Calculated properties

- Ru (0001), bare, H2O adsorbed on a full inhibitor layer of trimethylamine (bound by NMe3 → C3H8N* + ½ H2; 3.2 per nm²), surface cell area 1.57 nm², p = 10 Pa: transition-state theory on rev-vdW-DF2//r²SCAN+rVV10 (remark: r2SCAN+rVV10 missed its lab check on layers' densities and losses; includes a rearrangement of the surface) log10 of the equilibrium fractional coverage by the intact molecule, ignoring reactions (250 °C) -6.2